Calculated properties

Compound  Case  Theory  Remark  Largest spin moment on one atom [μB]
Pb2RuBiO6 (lead ruthenium bismuth oxide)  film, in (001) orientation,, about 8 Å thick (on the ordered crystal's own axes)  DFT-HSE06  not the ground state  1.579